Computed values

| compound | symmetry | theory | remark | result |
|---|---|---|---|---|
| TbCoGa<sub>5</sub> | P4/mmm | r2SCAN | - | Ga 4p electron count per atom (filled states) 2.0; DOS-weighted average of E − E<sub>F</sub> over occupied Ga 4p states -3.66 eV |
| Nb<sub>3</sub>SeI<sub>4</sub>Cl<sub>3</sub> | P3m1 | r2SCAN+rVV10 | - | hole effective mass in the ab plane 6.7 mₑ; m<sub>h</sub>* along c 13 mₑ |
| Sr6YMn(BO3)6 | P-1, triclinic | r2SCAN+U | - | electric field gradient (EFG) V<sub>zz</sub> at yttrium nuclei 4.27 ×10²¹ V/m²; EFG asymmetry parameter η at the Y site 0.88; electric field gradient (EFG) V<sub>zz</sub> at manganese nuclei -5.66 ×10²¹ V/m²; EFG asymmetry parameter η at the Mn site 0.24; size of the Mn NMR quadrupolar coupling C<sub>Q</sub> 45.2 MHz; maximum manganese nuclear quadrupole resonance (NQR) frequency 13.4 MHz |
| Bi<sub>2</sub>InRhO<sub>6</sub> | P2<sub>1</sub>/c | r2SCAN shifted to the HSE06 gap | - | calculated blueshift of the absorption onset from the bandgap 0.06 eV; direct optical absorption onset E<sub>onset</sub> at 10 μm⁻¹ 2.80 eV; direct absorption coefficient at 589 nm 0.00 per μm; ideal solar cell efficiency for a 0.5 μm thick absorber with direct absorption only 16.0 % |
| Sc<sub>3</sub>Ni<sub>8</sub>In | R3m | r2SCAN | - | g(E<sub>F</sub>) 0.81 per eV per atom |
| Ti<sub>10</sub>Al<sub>3</sub>Sb<sub>3</sub> | P-62m | r2SCAN | - | calculated band gap in the presence of spin-orbit coupling 0.00 eV |
| D024 ZrPt<sub>3</sub> | - | r2SCAN | metallic, and in good metals electrons carry most of the heat | Pugh's ratio B/G 2.23; v<sub>l</sub> 4.73 km/s; speed of sound (transverse waves) 2.51 km/s; average acoustic velocity 2.80 km/s; Debye temperature (Θ<sub>D</sub>) 329 K; minimal lattice thermal conductivity (k<sub>min</sub>) 0.84 W m-1 K-1 |
| intermetallic DyNi9In2 | P4/mbm | r2SCAN | - | net magnetic moment excluding 4f moments 0.00 μB per formula unit |
| Pu<sub>2</sub>Rh<sub>3</sub>Ga | R-3m | r2SCAN | - | Fermi-level density of states g(E<sub>F</sub>) in the presence of SOC 1.20 per eV per atom |
| ScZrTi<sub>2</sub>P<sub>2</sub> | I4mm | r2SCAN | - | 3d-projected local density of states at the Fermi level per eV per scandium atom 0.44; 4d-projected local density of states at the Fermi level per eV per zirconium atom 0.70; 3d-projected local density of states at the Fermi level per eV per titanium atom 0.96; 3p-projected local density of states at the Fermi level per eV per phosphorus atom 0.055 |
| Y<sub>3</sub>Zn<sub>4</sub>Ga<sub>2</sub> | C2/m | r2SCAN | - | bulk modulus B 78 GPa |
| Pt<sub>2</sub>Cm<sub>5</sub>O<sub>12</sub> | C2/m | r2SCAN | - | calculated band-gap energy 0.00 eV |
| Ca4Pd4Si3 | C2/c | r2SCAN | - | average net Bader charge per Ca atom 1.38 e; average net Bader charge per Pd atom -1.12 e; average net Bader charge per Si atom -0.34 e |
| NdTbO<sub>2</sub>(CN<sub>2</sub>) | P3m1 | r2SCAN | - | ΔE(VB1–VB2) 0.00 eV |
| V3Mn4Ge | Pmmm | r2SCAN | - | average net Bader charge per V atom 0.59 e; average net Bader charge per Mn atom -0.23 e; average net Bader charge per Ge atom -0.84 e |
| Y<sub>4</sub>Au<sub>5</sub>In | P4/mmm | r2SCAN | - | In 5p electron count per atom (filled states) 2.2; DOS-weighted average of E − E<sub>F</sub> over occupied In 5p states -3.27 eV |